| Crystal | Symmetry | System | Method | Remark | Surface energy γ [J/m²] |
|---|---|---|---|---|---|
| K3YB2O6 | No. 58 | (201) surface | r2SCAN meta-GGA | - | 0.72 |
| Ti11O18 | No. 1 | (001) surface | r2SCAN meta-GGA | - | 1.22 |
| HgCl2 | No. 62 | (001) surface | r²SCAN+rVV10 | - | 0.23 |
| GaRuHf | No. 189 | (10-11) surface | r2SCAN meta-GGA | - | 2.00 |
| In4SbTe3 | No. 139 | (001) surface | r²SCAN+rVV10 | - | 0.41 |
| ordered CdSe0.75S0.25 | No. 121 | (001) surface | r²SCAN+rVV10 | - | 0.61 |
| SnMgSr | No. 62 | (101) surface | r2SCAN meta-GGA | - | 0.67 |
| KAlTe2 | I4/mcm | (110) surface | r2SCAN meta-GGA | may be polar | 0.76 |
| CrV2Ti | No. 71 | (012) surface | r2SCAN meta-GGA | - | 2.11 |
| GaAg2Te3 | No. 44 | (101) surface | r²SCAN+rVV10 | perhaps lowered by a distortion | 0.36 |
| Ga7PdBa2 | No. 99 | (102) surface | r2SCAN meta-GGA | - | 0.84 |
| GaW2C | No. 194 | (20-21) surface | r2SCAN meta-GGA | - | 1.78 |
| K2TeS2 | No. 36 | (111) surface | r²SCAN+rVV10 | - | 0.35 |
| In3GaSb4 | P-43m | (100) surface | r²SCAN+rVV10 | - | 0.71 |
| hexagonal Pd2Ge | P-62m | (10-11) surface | r2SCAN meta-GGA | - | 1.37 |
| ZnCuAgGeTe4 | No. 82 | (211) surface | r2SCAN meta-GGA | - | 0.35 |
| Bi3ScS6 | P21/m | (201) surface | r²SCAN+rVV10 | - | 0.48 |
| BiAcLi | No. 187 | (10-10) surface | DFT (PBEsol) | - | 0.71 |
| ordered ZnTe0.25S0.75 | No. 215 | (331) surface | r2SCAN meta-GGA | - | 0.54 |
| Lu2Ba3O6 | No. 139 | (001) surface | DFT (PBEsol) | - | 0.68 |
| Ni4MgSc3 | No. 166 | (01-18) surface, NSP calculation | r2SCAN meta-GGA | - | 1.45 |
| IrMnZr | No. 74 | (103) surface | r2SCAN meta-GGA | - | 2.25 |
| Zr3TiO8 | Fmm2 | (102) surface | r²SCAN+rVV10 | - | 1.51 |
| chalcopyrite GaCuSe2 | - | (102) surface | r2SCAN meta-GGA | - | 0.48 |